Calculated properties

compound  symmetry  case  method  remark  result
pseudomorphic Ag bilayer on the W(110) surface  -  -  DFT (PBEsol)  the added element's arrangement is assumed  workfunction 4.43 eV
pristine Cu(111) surface  -  reaction SiMe3* → SiMe2* + Me* (further dissociation; following SiMe3(NMe2) → SiMe3* + NMe2*; the grafted Si is bonded to three Cu of the surface), 0.88 nm² simulation cell  rev-vdW-DF2//r²SCAN+rVV10  not checked against measurements  reaction barrier 1.12 eV; ΔE‡_rev 0.29 eV
the gas-phase dissociation Co(SiCl3)(CO)4 → Co(SiCl3)(CO)3 + CO  -  -  ωB97M-V//ωB97X-D3(BJ)  not checked against measurements  bond dissociation energy (BDE) at 0 K 1.41 eV
wurtzite AlN with Mg on 16.7% of the cation sites and Ti on 16.7% of the cation sites  -  (0001) film at +3% biaxial strain, one quasi-random Al32Mg8Ti8N48 cell, single domain  DFT (PBEsol)  not checked against measurements  piezoelectric modulus e$_{31}$ -0.53 C/m2; piezoelectric modulus e$_{15}$ -0.08 C/m2; piezoelectric stress constant e$_{31}$,f of a clamped thin film -3.70 C/m2
hydroxyl-covered monoclinic ZrO$_{2}$($\bar{1}$11) with a bridging OH density of 4.5 × 10¹⁴ cm⁻²  -  C atom (in C4H9S; bonded to 2 H and 2 C; one of 2 alike) of reacted BuSH (split into C4H9S (on Zr) and H (on O)), at a coverage of 0.75/nm²  PBEsol ΔSCF on r²SCAN+rVV10 geometries  not checked against measurements; other products may be lower  core-level C 1s binding-energy shift (relative to C bonded to 2 H and 2 C in gaseous BuSH, 1.52 and 1.53 Å from its heavy neighbours) -1.52 eV
SiFI3(ads) → SiFI2(ads) + I(ads) on Si-terminated tetragonal WSi2(112)  -  -  harmonic transition-state theory on rev-vdW-DF2  this method missed its lab check on barriers; the surface itself rearranges; the saddle is mainly another motion than the bond's breaking  base-10 logarithm of the per-site reverse rate constant in s⁻¹ at 300 °C and unit coverages -4.4
Ru-Al compound RuAl  Pm$\bar{3}$m  step along [011] on the Al-terminated (100) surface, unreconstructed, stoichiometric single-layer step, from vicinal (3 $\bar{1}$ 1) with terrace width 6.3 Å, most stable edge termination in PBEsol at midpoint chemical potentials, its lowest-coordinated atom being 6-fold coordinated Al  RPBE on rescaled PBEsol geometries  the same calculation in r2SCAN+rVV10 missed its lab check  formation energy per step-edge period 1196 meV; E$_{step}$ per unit length 280.0 meV/Å
low-density amorphous InGaZnO$_{4}$ (5.24 g/cm³)  -  O atom (bonded to 2 In and 2 Ga; to 1 In and 2 Ga without the defect; 2.41 Å from the defect) at interstitial H (charge -1; as H on metal; nearest metals Ga at 1.6 Å, Ga at 1.8 Å, Ga at 2.6 Å, Zn at 2.7 Å and Zn at 3.4 Å)  HSE06 on r²SCAN geometries  such values missed their lab check; a learned potential made the glass; usually not the lowest form at this charge  ¹⁷O quadrupolar coupling constant C_Q -2.01 MHz
gas-phase reaction GeMe(OMe)3 → Ge(OMe)3 + Me  -  -  PBE0-D3(BJ)  -  Ge-C bond length to the leaving ligand in the reactant 1.914 Å; total Wiberg-Mayer bond order to the leaving ligand 0.90; relaxed force constant of the bond that breaks 289 N/m; q$_{Bader}$(LG), reactant (LG = leaving group) -0.31 e; electronic dissociation energy to frozen fragments 390 kJ mol⁻¹
a-HfO$_{2}$ with an OH site density of 6.7 sites/nm²  -  tetrakis(dimethylamido)hafnium adsorbed on a full inhibitor layer of bis(dimethylamino)dimethylsilane (bound by SiMe2(NMe2)2 + H* → SiC4H12N* + C2H7N; 1.7 per nm²), less one molecule per cell,, 1.19 nm² periodic slab model  transition-state theory on ωB97M-V//r²SCAN+rVV10  not checked against measurements; one patch of a glass that a learned potential made; with estimated vibrations  Arrhenius parameter E$_{a}$ of molecular desorption at 250 °C 1.38 eV; log10(k$_{des}$/s⁻¹) for molecular desorption at 150 °C 2.7; log10(k$_{des}$/s⁻¹) for molecular desorption at 250 °C 5.8; log10(k$_{des}$/s⁻¹) for molecular desorption at 350 °C 7.9
decomposition of surface-bound SiHOC(CH$_{3}$)(CHC(CH$_{3}$)(O)) to adsorbed acetylacetonate and adsorbed SiH on cobalt (0001)  -  acac: acetylacetonate  harmonic transition-state theory on optB88-vdW//rev-vdW-DF2  the same calculation in rev-vdW-DF2 missed its lab check on barriers  log10 k$_{fwd}$ (s⁻¹) at 200 °C 5.6; log10 k$_{fwd}$ (s⁻¹) at 300 °C 6.8; log10 k$_{fwd}$ (s⁻¹) at 400 °C 7.7; base-10 logarithm of the per-site reverse rate constant in s⁻¹ at 300 °C and unit coverages 8.5
the reaction CH2CCH2* + O* → CH2CCH* + OH* on Mo(111)  -  -  rev-vdW-DF2  not checked against measurements  ΔE$_{rxn}$ (species adsorbed separately) -0.17 eV
β-Si3N4(0001) with 6.0 NH2 and 6.0 NH per nm²  -  reacted H2Se (split into HSe (with no bond to the surface) and H (on N)), coverage 0.67 per nm²  r²SCAN on r²SCAN+rVV10 geometries  other products may be lower  vacuum level with the adsorbate relative to that of the adsorbate-free surface 1.17 eV
first transition state for hydrolysis of the Ge-Si bond of the SiGe cluster model GeH$_{2}$(OH)-SiH$_{3}$ in aqueous solution  -  3 further explicit waters, in pure water, direct path with no adduct; at this point: Ge-O forms, Ge-Si breaks and H transfer  ωB97M-V/SMD//B3LYP-D4  -  Wiberg bond order (WBO) of the germanium–silicon bond to the leaving group 0.13; IAO atomic charge at the Ge centre 1.14 e; net atomic charge of the leaving Si from IAO population analysis -0.29 e; Wiberg bond order of the Ge–O bond being formed 0.69
wurtzite AlN with Lu on 41.7% of the cation sites  -  stress-free, one quasi-random Al28Lu20N48 cell, uniform polarization reversal through the layered hexagonal structure  DFT-LDA  the same calculation in r2SCAN+rVV10 missed its lab check; real films switch at far lower fields  forward intrinsic coercive field (maximum-slope estimate from the switching path) 12.0 MV/cm; ideal coercive field from the steepest point of the switching energy profile, backward 13.5 MV/cm
gaseous S3  -  name: trisulfur  ωB97X-D3(BJ)  -  energy of zero-point vibrations 0.096 eV
CH3F adsorbed on Si-terminated NiSi2(111)  -  -  detailed balance with unit sticking on rev-vdW-DF2  this method missed its lab check on binding energies  log10 k$_{des}$ (s⁻¹) at 200 °C 12.4; log10 k$_{des}$ (s⁻¹) at 300 °C 12.5; log10 k$_{des}$ (s⁻¹) at 400 °C 12.6
w-GaN:Sc with Sc at 16.7% of cation sites  -  (0001) film with ε$_{xx}$ = ε$_{yy}$ = -2% in the film plane, one Ga$_{40}$Sc$_{8}$N$_{48}$ SQS supercell, all dipoles reversed together via the layered hexagonal structure  DFT (PBEsol)  not checked against measurements  barrier height for polarization switching 537.3 meV per formula unit; energy difference between the reversed and initial states at fixed dopant positions 0.5 meV per formula unit
the reaction CHCHCCH* → CHCCHC* + H* on Ru(10-15)  -  -  optB88-vdW//rev-vdW-DF2  not checked against measurements  ΔE$_{rxn}$ (species adsorbed separately) -0.17 eV
gaseous Co(acac)(C2H4)2  -  acac: acetylacetonato  PBE0-D3(BJ)  a ground state's spin is unsure  shortest Co–O bond distance between the central atom and a ligand 1.922 Å; d$_{max}$(Co-O), center to ligand 2.025 Å; shortest Co–C bond distance between the central atom and a ligand 2.059 Å; d$_{max}$(Co-C), center to ligand 2.153 Å; intrinsic atomic orbital (IAO) charge of the central Co atom 1.10 e; QTAIM charge on the central Co 0.99 e
V_O near the a-SiO$_{2}$/a-InGaZnO$_{4}$ interface  -  5.3 Å from interface 2 in a-InGaZnO$_{4}$, coordinated by 2 In and 2 Zn, E$_{F}$ at the a-InGaZnO$_{4}$ VBM, chemical potential referenced to O$_{2}$ molecules  HISS  one site in one model; not converged with the cell's size; a lower structure may be missing; not checked against measurements  E$_{form}$(q = +2) -3.63 eV
BaAlGeF  P4/nmm  at the r2SCAN equilibrium geometry  HSE06 + Boltzmann transport with a constant mean free path  the same calculation in r2SCAN missed its lab check; it may really have a gap in this method; the mean Hall coefficient's sign depends on the scattering that is assumed; may not be converged; so anisotropic that a polycrystal's value can lie far from the mean; numerically unsure, as it hardly conducts in one direction  normal Hall coefficient at 295 K (low field along a, negative for n-type conduction) 163 ×10⁻¹⁰ m³/C; ordinary Hall coefficient R$_{0}$ in the low-field limit (T = 295 K, H ∥ c, negative for electrons) 21.8 ×10⁻¹⁰ m³/C; orientation-averaged normal Hall coefficient at 295 K (low field, negative for n-type conduction) 116 ×10⁻¹⁰ m³/C
substrate-free 1L 2H-MoS$_{2}$ with one Cl adatom  -  -  r²SCAN+rVV10  not checked against measurements  binding energy of the free neutral atom to the sheet (positive if bound) 0.85 eV
GaN(0001)–Al$_{2}$O$_{3}$ interface structure  -  Al atom (bonded to 5 O at 1.78 to 2.00 Å; 3.6 Å into the amorphous Al2O3 from the interface at the N face (000-1) of GaN) in a stack  PBEsol ΔSCF on HSE06 geometries  atoms' shifts narrowly missed their lab check; one small model of the interface; the glass has partly ordered; the frozen core made Al's shifts 12% off in test molecules  Al 2p binding energy shift relative to the average inside the amorphous Al$_{2}$O$_{3}$ -0.21 eV; initial-state contribution to the Al 2p core-level shift relative to the mean line inside the amorphous Al$_{2}$O$_{3}$ -0.19 eV; screening contribution to the Al 2p binding energy shift relative to the average in the amorphous Al$_{2}$O$_{3}$ interior -0.02 eV
V_N in a TiN(111)/a-HfO$_{2}$/TiN(111) stack with 5.2 extra O atoms per nm²  -  depth in electrode 1.1 Å (from interface 1), coordination 6 Ti, sheet density 8.6×10¹³ cm⁻²  HSE06 hybrid DFT  one site in one model; includes a wider rearrangement of the stack; run without spin; not checked against measurements  defect formation energy at the electrode Fermi level, referenced to N$_{2}$ molecules 3.28 eV
intact H$_{2}$ molecule in the interstitial space of amorphous In–Ga–Zn oxide (In/Ga/Zn = 2/1/1)  -  average over sites adjacent to voids  HISS + transition-state theory with r²SCAN prefactors  a learned potential made the glass; not checked against measurements  common logarithm of the H$_{2}$ jump rate over the lowest barrier, per second, 100 °C, charge state 0 -1.3; common logarithm of the H$_{2}$ jump rate over the lowest barrier, per second, 250 °C, charge state 0 2.7; common logarithm of the H$_{2}$ jump rate over the lowest barrier, per second, 400 °C, charge state 0 4.9
the reaction C2H4* → CH2CH* + H* on Al/Sc-terminated Al3Sc(111) precovered with 13.8 N per nm²  -  1.16 nm² cell  RPBE//rev-vdW-DF2  the layer has a lower arrangement that the search missed; the barrier may be too high, as the path starts above the reactants' lowest state; the surface itself rearranges; counts from the reactant's rearranged layer; the top may be too high, as its layer is in a higher form than the reactant's; the layer is metastable  E$_{a}$,app (from the gas-phase reactant) 1.61 eV; transition-state destabilisation relative to the clean surface, both energies referenced to the gas (positive = less stable) 0.78 eV
initially bare NiAl(110), after adsorbing 17.3 O per nm²  -  0.92 nm² cell  rev-vdW-DF2//r²SCAN+rVV10  a rebuilt layer, which a real surface needn't reach; r2SCAN+rVV10 missed its lab check on level shifts; r2SCAN+rVV10's magnetism here may be an artefact  work function Φ 6.21 eV; work function change relative to the unmodified surface 1.32 eV
gas-phase dissociation AlH(iBu) → AlH + iBu  -  -  r²SCAN-D4//ωB97X-D3(BJ)  not checked against measurements  bond dissociation energy (BDE) at 0 K 1.92 eV
gas-phase DEA reaction ScOF + e⁻ → ScO + F⁻  -  -  r²SCAN-D4//ωB97X-D3(BJ)  not checked against measurements  E$_{th}$ (thermochemical, 0 K) 2.82 eV
SiO2  -  recoiling O atom, α-quartz structure, bonded to 2 Si, 180-atom cell at 0 K, kicked about 3° off the line of one of its bonds, away from that neighbour, 43° from pointing at a bonded neighbour, 109° from the c axis, on a line that passes 1.1 Å from the Si atom 1.2 Å ahead, one trajectory after a recoil of 18.8 eV  RPBE on r²SCAN geometries  not checked against measurements  maximum potential energy along the trajectory relative to the perfect crystal 13.77 eV
gas-phase reaction SiH3(vinyl) → SiH4 + C2H2  -  -  PBE0-D3(BJ)  -  transition-state imaginary wavenumber (magnitude) 892 cm^-1; C-H distance of the breaking bond at the TS 1.432 Å; Si-C distance of the breaking bond at the TS 2.425 Å; Si-H distance of the forming bond at the TS 1.583 Å